r²SCAN run on delta-AuSn(10-10) slab, 7.6 Å film finished: DOS near EF (about ±0.2 eV) = 0.534 states/eV per atom
r2SCAN+rVV10 run on YCBr (C2/m, monoclinic) finished: DOS near EF (about ±0.2 eV) = 0.252 states/eV per atom
GGA-PBE run on CuInAl, (110) film, about 9 Å thick (remark: doubtful) finished: DOS near EF (about ±0.2 eV) = 0.501 states/eV per atom
GGA-PBE run on SrZrGaSb(010) slab (Amm2, orthorhombic), 6.3 Å film finished: DOS near EF (about ±0.2 eV) = 1.183 states/eV per atom